DFT results

crystal, system, functional, remark, result
monoclinic ZrO2(010) between TiN(001) electrodes with 5.5 more O per nm², O atom (bonded to 1 Al at 1.71 Å and 2 Zr at 1.99 to 2.74 Å; bonded to the added Al; 2.1 Å into the monoclinic ZrO2(010) from the electrode's outer plane) at Al on Ti's site (1.0 Å outside the electrode's outer plane) in a stack, r²SCAN ΔSCF, atoms' shifts narrowly missed their lab check; one small model of the interface; atoms move off their sites, ΔEB(O 1s) relative to the same atom in the defect-free system 0.54 eV
"Si(100)-(2×1), with one H on each dimer atom", "O atom (in C6H14O3V; bonded to V) of the adsorbed product of the step Si-H* + VO(OiPr)3 → Si-VO(OiPr)2* + iPrOH, coverage 0.85 per nm²", r²SCAN ΔSCF on r²SCAN+rVV10 geometries, "not checked against measurements; the product may have lower forms; less sure, as electrons probably drifted into a level that the hole pulls down", core-level O 1s binding-energy shift (relative to O bonded to V in gaseous VO(OiPr)3) -1.32 eV; final-state (screening) part of the O 1s shift (relative to O bonded to V in gaseous VO(OiPr)3) -1.79 eV
hydroxylated (001) surface of anatase TiO2 with 4.7 terminal OH groups per nm², "O atom (in CH3O3S; bonded to S, and to Ti of the surface; one of 2 alike) of the adsorbed product of the step OH* + MeSO3H → O3SMe* + H2O, adsorbed at an areal density of 0.78/nm²", HSE06 ΔSCF on r²SCAN+rVV10 geometries, not checked against measurements; the real surface's full reconstruction is left out; the product may have lower forms, ΔBE(O 1s) relative to gas-phase MeSO3H (O bonded to S) -0.53 eV
amorphous Ga-Zn-O with Ga:Zn = 1:1, O atom (of those within 4 Å) whose 1s level changes most at an O vacancy (charge 0), LAK ΔSCF on r²SCAN geometries, not checked against measurements; a learned potential made the glass; some sites include a lasting rearrangement of the glass, "mean O 1s core-level binding-energy shift over the 4 sites bonded to 3 Ga (relative to the O mean in the defect-free film) 0.22 eV; site-averaged oxygen 1s core-electron binding energy shift (ΔCEBE) for the 6 sites bonded to 1 gallium and 2 zinc atoms, relative to the oxygen mean in the defect-free film -0.61 eV; site-averaged oxygen 1s core-electron binding energy shift (ΔCEBE) for the 5 sites bonded to 1 gallium and 3 zinc atoms, relative to the oxygen mean in the defect-free film -0.16 eV"